Ru(0001), with a quarter layer of O in hcp hollows (2×2), Al atom (bonded to O and 2 C, and to O of the surface) of intact adsorbed AlMe2(OiPr), coverage 0.99 per nm² / r2SCAN+rVV10 / bond length Al-O: 1.86 Å / shortest bond length Al-C: 1.96 Å / longest bond length Al-C: 1.97 Å / bond length Al-O (to the surface): 1.86 Å / height above the adsorbate-free surface's top heavy atom: 1.7 Å